First-principles data

With DFT-r2SCAN, we obtain for an O atom (bonded to 2 Ga and 2 Zn; 3.32 Å from the defect) at interstitial H (charge -1; as a hydroxyl; nearest metals Ga at 2.3 Å, Zn at 2.4 Å, Ga at 2.6 Å, Ga at 2.7 Å and Zn at 2.8 Å) in amorphous GaZnO_x (Ga/Zn = 1/2) (remark: not checked against measurements; a learned potential made the glass; it may ionize in a larger cell; metals trap two of the electrons, and in HSE06 such forms are almost never as stable as charge +1; without the cell's charged background, about 0.2 eV higher per unit of positive charge; with the core hole its sign may differ) an initial-state oxygen 1s core-electron binding energy minus its mean value in the film without defects of 0.69 eV and an initial-state O 1s core-level binding energy shift relative to the same atom in the defect-free structure of -0.06 eV. Calculations on an O atom (in C9H21O3Ti; bonded to C and Ti, and to Al of the surface; one of 2 alike) of the adsorbed product of the step O-H* + Ti(OiPr)4 → O-Ti(OiPr)3* + iPrOH on chlorinated α-Al2O3(0001) slab with a terminal Cl density of 5.1 nm⁻² and a bridging OH density of 5.1 nm⁻² (coverage 0.73 per nm²) with r2SCAN ΔSCF on r2SCAN+rVV10 geometries (remark: not checked against measurements; the product may have lower forms) yield an O 1s BE shift vs. O bound to C and Ti in TTIP vapor of 2.42 eV, an initial-state part of the O 1s shift (relative to O bonded to C and Ti in gaseous Ti(OiPr)4) of 3.26 eV and a final-state (screening) part of the O 1s shift (relative to O bonded to C and Ti in gaseous Ti(OiPr)4) of -0.84 eV. Calculations on an F atom (bonded to W; one of 5 alike) of intact adsorbed WF6 on bare Ge(100), with buckled dimers (p(2×2)) (coverage 0.78 per nm²) with r2SCAN on r2SCAN+rVV10 geometries (remark: partly dissociated, with a bond stretched by over 18%; less sure, as electrons probably drifted into a level that the hole pulls down) yield a Bader charge on F in the core-hole state, including the charge of the hole of 0.03 e and a change in adsorbate Bader electron population from the ground state to the core-hole state (overestimates electron transfer) of 0.33. Calculations on subsurface O interstitial in Pd(111) (the most weakly bound atom of an adsorbed layer of 5.0 O atoms/nm² (3 per cell), with the others left on the surface, most stable site up to 2.15 Å deep) with BEEF-vdW on rescaled rev-vdW-DF2 geometries (remark: the same calculation in rev-vdW-DF2 missed its lab check on pure metals) yield an energy referenced to oxygen adsorbed on the surface of 0.82 eV. Calculations on a 4-layer stack of GaSe in AbbA BaaB AbbA BaaB stacking (sites lettered from the bottom, anions in capitals) with optB86b-vdW (remark: not checked against measurements) yield a calculated E_g of 1.14 eV. Calculations on the reaction MoF6* + Si* → MoF5* + SiF* on Mo(321) precovered with 5.4 Si per nm² (1.11 nm² cell) with rev-vdW-DF2 (remark: this method missed its lab check on clean surfaces' barriers; the barrier may be too low, as DFT didn't follow the whole path; DFT didn't follow the whole path) yield an activation energy relative to the separately adsorbed reactants of 0.53 eV. With RPBE, we obtain for Ta at the Σ27 (115) symmetric tilt grain boundary (tilt axis [1-10]) in fcc Cu (one solute atom per 1.00 nm²) (remark: only its sign in r2SCAN was checked against measurements) a ΔW_sep per solute atom (Rice-Wang), solute at the most stable site of either fracture surface, negative for embrittlement of 0.18 eV. Calculations on Re replacing Zr (Re_Zr) in ZrSiO4 (#141) (with the pure elements as reservoirs) with DFT-HSE06 (remark: a hybrid suits this metal reservoir poorly; not checked against measurements) yield a ΔE_f(q = -1) with the Fermi energy at the VBM of 14.20 eV, a ΔE_f(q = -2) with the Fermi energy at the VBM of 20.02 eV and a ΔE_f(q = -3) with the Fermi energy at the VBM of 26.32 eV.